{"formula": "Ta2SiGe", "sg": "Imm2, #44", "xc": "rev-vdW-DF2", "density of states N(E) averaged over approximately EF ± 0.4 eV [states/eV per atom]": 0.435}
{"formula": "rock-salt LaTe", "sg": "Fm-3m", "case": "Sc substituting for La, 1 in 16", "xc": "r2SCAN", "density of states N(E) averaged over approximately EF ± 0.4 eV [states/eV per atom]": 0.707}
{"formula": "AuLiZn2", "sg": "Fm-3m", "case": "neutral Au-on-Zn antisite, 32-atom cell", "xc": "r²SCAN+D4", "density of states N(E) averaged over approximately EF ± 0.4 eV [states/eV per atom]": 0.254}
{"formula": "ZrVP", "sg": "Pnma, #62", "xc": "r2SCAN", "density of states N(E) averaged over approximately EF ± 0.4 eV [states/eV per atom]": 0.446}
{"formula": "HfMoN2", "sg": "P-6m2, #187", "case": "point defect Na_Hf, 1 out of 9", "xc": "r2SCAN", "density of states N(E) averaged over approximately EF ± 0.4 eV [states/eV per atom]": 0.279}
{"formula": "Nb2W2S3Se4Te", "sg": "Cm, #8", "xc": "rev-vdW-DF2", "density of states N(E) averaged over approximately EF ± 0.4 eV [states/eV per atom]": 0.519, "ΔE_mix vs. Cm W4S3Se4Te and Cm Nb4S3Se4Te [meV per atom]": 0.381}
{"formula": "TaGe2", "sg": "P3212", "case": "As substituting for Ge, 1 in 18", "xc": "r2SCAN", "density of states N(E) averaged over approximately EF ± 0.4 eV [states/eV per atom]": 0.301}
{"formula": "CoNiSi4", "sg": "R-3m", "case": "Al substituting for Si (next to 4 Ni), 4.17% Al", "xc": "r2SCAN", "density of states N(E) averaged over approximately EF ± 0.4 eV [states/eV per atom]": 0.207}
{"formula": "RuCo3Si4", "sg": "R3, #146", "xc": "LDA", "density of states N(E) averaged over approximately EF ± 0.4 eV [states/eV per atom]": 0.554, "spin polarization near EF [%]": -12.11, "maximum local spin moment [μ_B]": 0.155}
{"formula": "covellite CuS", "sg": "P63/mmc, #194", "case": "point defect Sb_Cu (3-fold site), x_Sb = 16.7%", "xc": "MS2", "remark": "doubtful: the cell's symmetry or starting geometry may have kept it from a lower structure", "density of states N(E) averaged over approximately EF ± 0.4 eV [states/eV per atom]": 0.462}
{"formula": "skutterudite LaRu4P12", "case": "point defect Mn_Ru, 1 out of 8", "xc": "r2SCAN", "density of states N(E) averaged over approximately EF ± 0.4 eV [states/eV per atom]": 0.138, "spin polarization near EF [%]": -25.16, "net spin magnetic moment per cell [μ_B]": 2.312, "maximum local spin moment [μ_B]": 2.393}
{"formula": "CsTiBr3", "sg": "P63/mmc, #194", "xc": "SCAN", "remark": "doubtful", "density of states N(E) averaged over approximately EF ± 0.4 eV [states/eV per atom]": 0.507, "spin polarization near EF [%]": 99.50}